At the r2SCAN level, La2IrZn2 (C2/m) shows a Re ε_r at 633 nm wavelength of -6.3 and an Im(ε) at 633 nm of 15.